First-principles data

formula & case & method & remark & result \\
\hline
rearranged amorphous Si3N4 with NH2 and NH groups & one impact of a neutral 35 eV Ar atom, incident along the normal, aimed at a point 0.1 Å from the middle of the widest gap between the top atoms, on a line that passes 1.87 Å from H 2.1 Å below the top and 0.54 Å from N 3.1 Å below the top, slab at 0 K, at the moment of the greatest force on the projectile & r²SCAN molecular dynamics & the slab is thin for this impact; one trajectory, not a mean; a learned potential made the glass & depth of the projectile (below the host's highest atom, negative above it) 1.98 Å \\
surface reaction CH2N* → CH2* + N* on the Si-terminated MnP-type RhSi(011) surface (axes b < a < c) & - & optB88-vdW//rev-vdW-DF2 & not checked against measurements & reaction energy (each species adsorbed separately) 0.91 eV \\